Computed values

crystal; symmetry; system; theory; remark; result
hexagonal SbVSe₄; P6̄m2, hexagonal; -; DFT-LDA; -; "D(E) averaged from about 0.2 eV below to about 0.2 eV above EF 0.564 states/eV per atom; spin polarization around the Fermi energy -27.04 %; maximum site-projected spin moment 0.761 Bohr magnetons"
orthorhombic AuAg₂Sn₃; Cmmm, orthorhombic; -; WC; -; D(E) averaged from about 0.2 eV below to about 0.2 eV above EF 0.379 states/eV per atom
α-Ti; -; -; DFT-LDA; -; "D(E) averaged from about 0.2 eV below to about 0.2 eV above EF 1.061 states/eV per atom; average band velocity magnitude at EF 2.771 10⁵ m/s"
rhombohedral TiNi; R3̄m, rhombohedral; pressure: 9 GPa; DFT (PBEsol); -; "D(E) averaged from about 0.2 eV below to about 0.2 eV above EF 1.155 states/eV per atom; average band velocity magnitude at EF 3.138 10⁵ m/s; enthalpy relative to the CsCl-type phase 270.2 meV per atom"
Si-II; -; -; RPBE; -; "D(E) averaged from about 0.2 eV below to about 0.2 eV above EF 0.357 states/eV per atom; average band velocity magnitude at EF 12.73 10⁵ m/s"
trigonal GeHg₂SnO₅; P3m1, trigonal; pressure: 3 GPa; WC; -; D(E) averaged from about 0.2 eV below to about 0.2 eV above EF 0.156 states/eV per atom
A15 Mo₃Pt; Pm3̄n, cubic; [111] axis strained by -2.4%, remaining dimensions unchanged; WC; -; D(E) averaged from about 0.2 eV below to about 0.2 eV above EF 0.962 states/eV per atom
C15 YIr2; Fd-3m; -; DFT (PBE); -; D(E) averaged from about 0.2 eV below to about 0.2 eV above EF 0.614 states/eV per atom
CsCl-type LiPb; -; -; WC; -; "D(E) averaged from about 0.2 eV below to about 0.2 eV above EF 0.357 states/eV per atom; average band velocity magnitude at EF 13.57 10⁵ m/s"
cubic K₂PbCuI₆; Fm3̄m, cubic; -; revPBE; doubtful; D(E) averaged from about 0.2 eV below to about 0.2 eV above EF 0.479 states/eV per atom
tetragonal Pb₂CuN₂; I4/mmm, tetragonal; -; DFT (PBEsol); doubtful; D(E) averaged from about 0.2 eV below to about 0.2 eV above EF 0.323 states/eV per atom
rhombohedral In₂Ga₃Sb₅; R3m, rhombohedral; -; r2SCAN meta-GGA; doubtful; D(E) averaged from about 0.2 eV below to about 0.2 eV above EF 0.013 states/eV per atom
orthorhombic FePtNi₂; Pmma, orthorhombic; -; r2SCAN+rVV10; -; "D(E) averaged from about 0.2 eV below to about 0.2 eV above EF 0.563 states/eV per atom; spin polarization around the Fermi energy -55.20 %; maximum site-projected spin moment 3.289 Bohr magnetons"
trigonal SnPtS₂Se₂; P3̄m1, trigonal; -; DFT-LDA; -; D(E) averaged from about 0.2 eV below to about 0.2 eV above EF 0.135 states/eV per atom
tetragonal Al₂Cu; I4/mmm, tetragonal; -; PW91; -; D(E) averaged from about 0.2 eV below to about 0.2 eV above EF 0.361 states/eV per atom
cubic GaAlO₃; Pm3̄m, cubic; -; DFT-LDA; -; D(E) averaged from about 0.2 eV below to about 0.2 eV above EF 0.447 states/eV per atom
tetragonal Au₃In₄Sn; P4mm, tetragonal; -; DFT-LDA; -; D(E) averaged from about 0.2 eV below to about 0.2 eV above EF 0.431 states/eV per atom
rhombohedral Ni₃SnPbS₂; R3̄m, rhombohedral; -; r2SCAN meta-GGA; -; D(E) averaged from about 0.2 eV below to about 0.2 eV above EF 0.509 states/eV per atom
cubic InPb; Pm3̄m, cubic; -; r2SCAN meta-GGA; -; "D(E) averaged from about 0.2 eV below to about 0.2 eV above EF 0.478 states/eV per atom; average band velocity magnitude at EF 13.50 10⁵ m/s; C11 35.34 GPa; C12 45.48 GPa; C44 10.13 GPa"
Ga2BiCl; P-6m2; -; rev-vdW-DF2; -; D(E) averaged from about 0.2 eV below to about 0.2 eV above EF 0.306 states/eV per atom
orthorhombic CoPd₃Ni₂; Amm2, orthorhombic; +3% (001) biaxial strain, out-of-plane dimension fixed; DFT (PBEsol); -; "D(E) averaged from about 0.2 eV below to about 0.2 eV above EF 1.574 states/eV per atom; spin polarization around the Fermi energy -79.21 %; maximum site-projected spin moment 2.041 Bohr magnetons; average in-plane stress (σxx + σyy)/2 (tensile > 0) 11.67 GPa"
IrAgCu2; Pmm2; -; DFT (PBEsol); -; "D(E) averaged from about 0.2 eV below to about 0.2 eV above EF 0.761 states/eV per atom; average band velocity magnitude at EF 3.681 10⁵ m/s"
α-SnO; -; (001) plane strained biaxially by -2.4%; r2SCAN+rVV10; -; D(E) averaged from about 0.2 eV below to about 0.2 eV above EF 0.056 states/eV per atom
trigonal Ti₂NbMoN₄; P3m1, trigonal; under uniaxial strain of +0.5% in the [11̄00] direction; TPSS; -; D(E) averaged from about 0.2 eV below to about 0.2 eV above EF 0.645 states/eV per atom